Q: What does DFT-LDA give for the (100) face of tetragonal Sr2NiO3Cl (P4/nmm, tetragonal) (3.8 Å film)?
A: The net magnetic moment μ is 0.2 μB per atom.

Task: estimate the BEEF-vdW result for trigonal NaLiReI6 (P312, trigonal) (remark: not the ground state).
Answer: net magnetic moment μ 0.3 μB per atom

Task: estimate the GGA-PBEsol result for cubic HfRhCoGa (F-43m, cubic).
Answer: net magnetic moment μ 0.2 μB per atom

Q: What does MS0 give for a two-dimensional crystal of rhombohedral CrSb3S8 (R-3m, rhombohedral) (1 layer)?
A: The net magnetic moment μ is 0.2 μB per atom.

Task: estimate the HSE06 hybrid DFT result for a (101) film of Fe8N (about 8 Å thick, with Al for the outermost Fe).
Answer: net magnetic moment μ 2.2 μB per atom

Task: estimate the HSE06 hybrid DFT result for the (0001) surface of DyOF (R-3m) (6.3 Å film).
Answer: net magnetic moment μ 1.7 μB per atom

Q: What does DFT-LDA give for tetragonal Mn2Zr2CGe2 (I4/mmm, tetragonal)?
A: The net magnetic moment μ is 0.4 μB per atom.

Q: What does GGA-PBEsol give for the (10-11) face of rhombohedral RhCo4 (R-3m, rhombohedral) (4.4 Å film)?
A: The net magnetic moment μ is 1.6 μB per atom.